beta-Si₃N₄, interstitial N, q = -2, S = 1/2, approximately C1 symmetry by PBEsol on HSE06 geometries (remark: this charge is never the stable one) → total spin population on the N atoms 0.97 electrons, total spin population on the Si atoms 0.03 electrons